Simulation summary

formula	space group	case	method	volume [Å³ per atom]
Na2TaVS4	P-6	-	MS0	17
Cr2Ru	Fd-3m	P = 3 GPa	PBEsol	12